DFT results

At the an optimally tuned hybrid (PBE-based, with a spin-orbit correction) level, cubic CsAlO₂ in Fd3̄m, No. 227 shows a calculated energy difference ΔE_g between the smallest direct and fundamental band gaps using the optimally tuned (OT) hybrid of 0.00 eV.
According to r2SCAN+rVV10 with HSE06 band edges, a cubic C(110)/Cu₂O(110) heterostructure has a valence-band offset (film minus the substrate) of -0.429 eV and a conduction-band offset (film minus the substrate) of 2.92 eV.
At the r²SCAN level, the HfGe₂/CdTe(001) metal-semiconductor junction shows an energy per unit interface area of 0.357 J m-2.
According to HSE06+SOC, InAs/InAs0.75Sb0.25 on In0.75Al0.25As(001) (remark: a layer has next to no gap) has a conduction-band offset (second layer minus the first layer) of 0.0568 eV, a valence-band offset (first layer minus the second layer) of -0.323 eV, a calculated bandgap of the first layer of 0.316 eV and a calculated bandgap of the second layer of 0.0496 eV.
At the r2SCAN+rVV10 with HSE06 band edges level, a Ca₄P₂O(101)/InP(100) heterostructure, lattice match 2 shows a valence-band offset (film minus the substrate) of 0.170 eV and a conduction-band offset (film minus the substrate) of 0.824 eV.
At the r2SCAN+rVV10 with HSE06 band edges level, a CuScO₂(112̄2)/GaAs(110) heterostructure, lattice match 2 shows a valence-band offset (film minus the substrate) of -1.07 eV and a conduction-band offset (film minus the substrate) of 1.28 eV.
At the r2SCAN+rVV10 level, hexagonal Co(101̄1) deposited on Ca₂Si(100) (remark: this method failed a lab check: work of separation) shows a separation work of 2.13 J m-2.
At the r2SCAN+rVV10 level, Pt(111) deposited on hexagonal Co(101̄0), lattice match 2 shows a separation work of 4.82 J m-2, a minimum distance across the interface d_min of 2.48 Å and a contact potential difference of 1.03 eV.
At the r2SCAN+rVV10 with HSE06 band edges level, Nb(110) on Zr-terminated CaZrO₃(010) (orthorhombic perovskite type) shows an n-SBH of 1.56 eV.
According to r2SCAN+rVV10 with HSE06 band edges, TaB(010) on top of Te₂SO₇(010) (remark: this method failed a lab check: a barrier's change between two metals on one substrate) has an n-SBH of 2.07 eV and a p-SBH of 2.75 eV.
According to r2SCAN+rVV10 with HSE06 band edges, a FeAs₂(001)/LaYO₃(110) heterostructure has a valence-band offset (film minus the substrate) of 2.80 eV and a conduction-band offset (film minus the substrate) of -2.23 eV.
According to r2SCAN with HSE06 band edges, the Cr/ZnTe(001) metal-semiconductor junction (remark: this method failed a lab check: a barrier's change between two contacts on one III–V crystal; this method failed a lab check: a barrier's change between two nitrides or other such compounds on Si or Ge) has an n-SBH of 1.47 eV and a p-SBH of 0.494 eV.